Calculated properties

Calculations on N at the Σ13 (510) symmetric tilt boundary with a [001] tilt axis in bcc tungsten (solute concentration per unit boundary area: 1.3 nm⁻²) with GGA-PBEsol (remark: the same calculation in r2SCAN missed its lab check) yield a segregation energy at the most stable site, relative to the most stable site in bulk W (negative = bound) of -2.56 eV.